gaseous AlF(NH2)2, name: diamidofluoroaluminium by r2SCAN-D4//ωB97X-D3(BJ) (remark: this method's mean absolute error is over its lab check's limit) -> IE_v 9.20 eV
gaseous CrMe, name: methylchromium by CCSD(T)//ωB97X-D3(BJ) (remark: not checked against measurements) -> IE_v 7.31 eV, AIE 7.26 eV, EA_v 0.56 eV
gaseous AlF(OH), name: fluoro(hydroxo)aluminium by ωB97M-V//ωB97X-D3(BJ) (remark: not checked against measurements) -> IE_v 8.74 eV, AIE 7.83 eV, EA_v 1.48 eV, electron affinity (adiabatic) 1.75 eV, vertical detachment energy (VDE) of the anion 2.02 eV
gaseous PS, name: phosphorus monosulfide by r2SCAN-D4//ωB97X-D3(BJ) (remark: not checked against measurements) -> IE_v 8.15 eV, AIE 8.11 eV, EA_v 1.49 eV, electron affinity (adiabatic) 1.70 eV, vertical detachment energy (VDE) of the anion 1.78 eV
gaseous TaF4(OH), name: tetrafluoro(hydroxo)tantalum by r2SCAN-D4//ωB97X-D3(BJ) (remark: not checked against measurements; an electronic state is unsure) -> IE_v 13.05 eV
gaseous HfS, name: hafnium monosulfide by CCSD(T)//ωB97X-D3(BJ) (remark: not checked against measurements) -> IE_v 7.62 eV, AIE 7.63 eV
gaseous W(OH)2, name: dihydroxotungsten by ωB97M-V//ωB97X-D3(BJ) (remark: not checked against measurements; a ground state's spin is unsure) -> IE_v 7.26 eV, AIE 7.22 eV, electron affinity (adiabatic) 0.36 eV
gaseous AlMe2(NHtBu), name: (tert-butylamido)dimethylaluminium by ωB97M-V//ωB97X-D3(BJ) -> IE_v 8.53 eV
gaseous CF2Cl2, name: dichlorodifluoromethane by PBE0-D3(BJ)//ωB97X-D3(BJ) -> IE_v 11.86 eV, AIE 11.39 eV
gaseous HfF3(NMe2), name: (dimethylamido)trifluorohafnium by r2SCAN-D4//ωB97X-D3(BJ) (remark: not checked against measurements) -> IE_v 8.84 eV, electron affinity (adiabatic) 0.10 eV, vertical detachment energy (VDE) of the anion 1.68 eV
gaseous MoF2Cl3, name: trichlorodifluoromolybdenum by B2GP-PLYP-D3(BJ)//ωB97X-D3(BJ) (remark: not checked against measurements) -> IE_v 9.38 eV, AIE 9.12 eV, EA_v 3.38 eV, electron affinity (adiabatic) 3.84 eV, vertical detachment energy (VDE) of the anion 4.11 eV
gaseous Hf(EtCp)(NMe2)3, name: tris(dimethylamido)(ethylcyclopentadienyl)hafnium by r2SCAN-D4//ωB97X-D3(BJ) (remark: not checked against measurements) -> IE_v 6.50 eV, AIE 6.35 eV
gaseous S2Cl2, name: disulfur dichloride by PBE0-D3(BJ)//ωB97X-D3(BJ) -> IE_v 9.83 eV, AIE 9.27 eV
gaseous PF2Cl, name: chlorodifluorophosphine by ωB97M-V//ωB97X-D3(BJ) -> IE_v 11.36 eV
gaseous In(NHMe), name: (methylamido)indium by B2GP-PLYP-D3(BJ)//ωB97X-D3(BJ) (remark: not checked against measurements) -> IE_v 7.88 eV, AIE 7.25 eV
gaseous RuS2, name: ruthenium disulfide by ωB97M-V//ωB97X-D3(BJ) (remark: not checked against measurements; the double hybrid and the other functionals disagree; a ground state's spin is unsure) -> IE_v 8.73 eV
gaseous BMe(AsH3), name: (arsine)(methyl)boron by ωB97M-V//ωB97X-D3(BJ) (remark: not checked against measurements; a ground state's spin is unsure) -> IE_v 7.85 eV, AIE 6.58 eV
gaseous MoCp(NH2), name: amido(cyclopentadienyl)molybdenum by r2SCAN-D4//ωB97X-D3(BJ) (remark: not checked against measurements) -> IE_v 6.07 eV, AIE 5.91 eV, EA_v 0.24 eV, electron affinity (adiabatic) 0.34 eV, vertical detachment energy (VDE) of the anion 0.34 eV
gaseous Pd(allyl)H, name: (allyl)hydridopalladium by B2GP-PLYP-D3(BJ)//ωB97X-D3(BJ) (remark: not checked against measurements) -> IE_v 8.44 eV, adiabatic ionization potential with rearrangement of the cation 6.95 eV, EA_v 0.51 eV, electron affinity (adiabatic) 0.77 eV, vertical detachment energy (VDE) of the anion 1.15 eV
gaseous SnHI, name: hydridoiodotin by CCSD(T)//ωB97X-D3(BJ) (remark: not checked against measurements) -> IE_v 8.81 eV, AIE 8.71 eV, electron affinity (adiabatic) 1.60 eV
gaseous BCl(NMe3), name: chloro(trimethylamine)boron by CCSD(T)//ωB97X-D3(BJ) (remark: not checked against measurements) -> IE_v 6.82 eV, AIE 6.10 eV
gaseous Pd(CO)3, name: tricarbonylpalladium by PBE0-D3(BJ)//ωB97X-D3(BJ) (remark: not checked against measurements) -> IE_v 9.16 eV, AIE 8.33 eV, EA_v 0.80 eV, electron affinity (adiabatic) 0.97 eV, vertical detachment energy (VDE) of the anion 1.07 eV
gaseous Al(OiPr)2, name: diisopropoxoaluminium by B2GP-PLYP-D3(BJ)//ωB97X-D3(BJ) (remark: not checked against measurements) -> IE_v 7.76 eV, adiabatic ionization potential with rearrangement of the cation 6.50 eV, EA_v 0.97 eV, electron affinity (adiabatic) 1.46 eV, vertical detachment energy (VDE) of the anion 1.87 eV
gaseous GeCl2(NH3), name: amminedichlorogermanium by CCSD(T)//ωB97X-D3(BJ) (remark: not checked against measurements) -> IE_v 9.36 eV, AIE 8.68 eV, adiabatic electron affinity (anion is a weakly bound complex of fragments) 0.86 eV, VDE of the anionic complex of weakly interacting fragments 1.93 eV
gaseous In(allyl), name: (allyl)indium by CCSD(T)//ωB97X-D3(BJ) (remark: not checked against measurements; a structure keeps a stray imaginary mode) -> IE_v 7.49 eV, AIE 6.94 eV, EA_v 0.13 eV, electron affinity (adiabatic) 0.18 eV
gaseous WF5(SMe), name: pentafluoro(methanethiolato)tungsten by r2SCAN-D4//ωB97X-D3(BJ) (remark: not checked against measurements) -> IE_v 10.18 eV, AIE 9.33 eV, EA_v 2.23 eV, electron affinity (adiabatic) 2.78 eV, vertical detachment energy (VDE) of the anion 3.08 eV
gaseous WI3, name: tungsten triiodide by ωB97M-V//ωB97X-D3(BJ) (remark: not checked against measurements) -> IE_v 7.89 eV, electron affinity (adiabatic) 2.49 eV
gaseous GeF2I2, name: difluorodiiodogermane by PBE0-D3(BJ)//ωB97X-D3(BJ) -> IE_v 9.97 eV
gaseous Mo(allyl)2, name: bis(allyl)molybdenum by ωB97M-V//ωB97X-D3(BJ) (remark: not checked against measurements; a ground state's spin is unsure) -> IE_v 6.70 eV, AIE 6.17 eV, EA_v 0.18 eV, electron affinity (adiabatic) 0.84 eV, vertical detachment energy (VDE) of the anion 1.23 eV
gaseous NsBu2, name: di-sec-butylaminyl radical by CCSD(T)//ωB97X-D3(BJ) (remark: not checked against measurements; spin-contaminated) -> IE_v 8.69 eV
gaseous SnH3(iPr), name: trihydrido(isopropyl)tin by PBE0-D3(BJ)//ωB97X-D3(BJ) (remark: not checked against measurements) -> IE_v 9.34 eV, IE_ad (cation made up of loosely associated fragments) 8.22 eV
gaseous BH2(NH2), name: aminoborane by B2GP-PLYP-D3(BJ)//ωB97X-D3(BJ) -> IE_v 11.28 eV